crystal & space group & case & method & distance from F to As (the 4 nearest As) [Å] & stretching force constant between F and As (the 4 nearest As) [eV/Å²] & distance from F to B (the 6 nearest B) [Å] & stretching force constant between F and B (the 6 nearest B) [eV/Å²] \\
\hline
cubic boron arsenide & F-43m, no. 216 & point defect F_i, charge -1 & PBEsol & 2.13 & 3.4 & 2.44 & 2.4 \\